First-principles data

Crystal; Symmetry; Method; Remark; Formation energy [eV per atom]
ZnCdSe2O6; P21/c; r²SCAN; doubtful: it includes the strain energy of another functional's geometry; -1.16